compound, space group, theory, remark, enthalpy of formation [eV per atom]
hexagonal Nb3S4, P63/m, rMS-RPBEl, doubtful: it includes the strain energy of another functional's geometry, -1.06
hexagonal ScInS2, P63/mmc, r²SCAN, -, -1.54
monoclinic CuSnSbSe3, P21/m, SevenNet-l3i5 (machine-learned potential), -, -0.25
monoclinic InAl2B2As5, Cm, SevenNet-0+D3(BJ) (machine-learned potential), -, -0.07
cubic ZrNbCo4, F-43m, GGA-PBEsol, -, -0.26
chalcopyrite AgAlSe2, I-42d, GAM, -, -0.28
rhombohedral Ag4In, R-3m, r²SCAN, -, 0.04
Zr2W2C3, R-3m, PET-OMat-S (machine-learned potential), -, -0.52
cubic Sr3Ru4Sn4, I-43m, LDA, -, -0.35
monoclinic CdHgZn2Te4, Cm, r²SCAN, -, -0.45
monoclinic WNbVCrC3, Pm, MACE-MPA-0 (machine-learned potential), -, -0.25
rhombohedral Ge2O3, R-3, r²SCAN+rVV10, -, -1.65
tetragonal BaBiS2F, P4/nmm, PET-MAD-S 1.6+D3(BJ) (machine-learned potential), -, -2.07
Y2CN2O2, P-3m1, GGA-PBEsol, -, -2.25
monoclinic La4H3F9, Cm, r²SCAN, -, -3.51
SrAg2AlSe4, I222, SG4, doubtful: it includes the strain energy of another functional's geometry, -0.77
orthorhombic Be2SbN3, Cmc21, PBEsol+D3(BJ), -, -0.54
trigonal Ti3Cu4Al2, P-3m1, r²SCAN, -, -0.30
tetragonal ScGe2TaO8, I-4m2, LDA, doubtful: it includes the strain energy of another functional's geometry, -2.69
monoclinic Cs2PbBr4, C2/m, HSE, -, -1.60
tetragonal Hf4ZrCo5, P4/mmm, r²SCAN, doubtful, -0.41
tetragonal NiAu2Zn, P4mm, PET-OMat-S (machine-learned potential), -, -0.11
orthorhombic In3Al2P2As3, Imm2, PET-OMat-S+D3(BJ) (machine-learned potential), -, -0.27
monoclinic Cu2ZnGa2Se3S2, Cm, LDA, -, -0.59